Simulation summary

In experiments on O2Si (low quartz (α-quartz), P3121), the formation enthalpy is -910.9 kJ/mol, or -3.147 eV/atom (298 K). At the r2SCAN+D3 level, O2Si (I4/mcm) shows an enthalpy of formation of -2.60 eV/atom.
According to r2SCAN+rVV10, AgTe (Pnma) has an enthalpy of formation of -0.05 eV/atom.
According to r2SCAN, IrPSr (I41md) has an enthalpy of formation of -0.96 eV/atom.
At the r2SCAN level, CaMg2Sb2 (P-3m1) shows an enthalpy of formation of -0.89 eV/atom.
At the HSE06 level, HgO3Ta (C2/m) shows an enthalpy of formation of -2.08 eV/atom.
At the PBE0 level, Nb2OsRe (Fm-3m) shows an enthalpy of formation of -0.40 eV/atom.
At the r2SCAN level, tetragonal AsCuMn shows an enthalpy of formation of -0.24 eV/atom.
At the r2SCAN+U level, CoO2Tl (P21/m) shows an enthalpy of formation of -0.99 eV/atom.
At the r2SCAN level, AuLa (Cmcm) shows an enthalpy of formation of -0.90 eV/atom.
According to optB86b-vdW, ordered In0.5Al0.5PSe4 (P222) has an enthalpy of formation of -0.23 eV/atom.
At the r2SCAN+rVV10 level, CsCu2Te8Ti2 (Cm) shows an enthalpy of formation of -0.60 eV/atom.
At the r2SCAN level, ScRuSi (P-62m) shows an enthalpy of formation of -0.97 eV/atom.
At the r2SCAN level, Fe2P-type GePd2 shows an enthalpy of formation of -0.52 eV/atom.
According to r2SCAN+rVV10, As3Ca4K (P4/mmm) has an enthalpy of formation of -1.06 eV/atom.
At the optB86b-vdW level, AcBiTe (P4/nmm) shows an enthalpy of formation of -1.26 eV/atom.
At the r2SCAN level, Al2H3V5 (R-3m) shows an enthalpy of formation of -0.22 eV/atom.
At the r2SCAN+rVV10 level, AgLaOS (P4/nmm) shows an enthalpy of formation of -2.25 eV/atom.
At the r2SCAN+rVV10 level, Ba3Pb2Se2 (R-3m) shows an enthalpy of formation of -1.63 eV/atom.
At the PBEsol level, La2ThY (P4/mmm) shows an enthalpy of formation of 0.06 eV/atom.
According to r2SCAN, BaO8P2Sn (R-3) has an enthalpy of formation of -2.59 eV/atom.
According to r2SCAN+rVV10, RaSbSr (P4/nmm) has an enthalpy of formation of -0.99 eV/atom.
In experiments on O3W (monoclinic, P21/c), the formation enthalpy is -842.7 kJ/mol (298 K). According to r2SCAN, O3W (Ima2) has an enthalpy of formation of -2.29 eV/atom.
At the HSE06 level, BLi4N5 (C2/m) shows an enthalpy of formation of -0.51 eV/atom.
At the HSE06+D3 level, In2O (P-3m1) shows an enthalpy of formation of -0.60 eV/atom.
According to PBEsol, Si3P5 (Pm-3m) has an enthalpy of formation of -0.06 eV/atom.
According to r2SCAN, H7N2Sc6 (P-31m) has an enthalpy of formation of -1.08 eV/atom.
At the r2SCAN level, Al6TcTi (Cmmm) shows an enthalpy of formation of -0.42 eV/atom.
At the r2SCAN level, Cd2PdPt (P4/mmm) shows an enthalpy of formation of -0.43 eV/atom.
According to rev-vdW-DF2, Cu2PbTe3 (P21/m) has an enthalpy of formation of -0.11 eV/atom.
At the r2SCAN level, AlMoNb2Zr2 (Amm2) shows an enthalpy of formation of -0.19 eV/atom.
At the r2SCAN level, ordered K0.5Na0.5Cl (Imma) shows an enthalpy of formation of -2.13 eV/atom.
At the r2SCAN level, LiSrHF2 (P4/mmm) shows an enthalpy of formation of -2.70 eV/atom.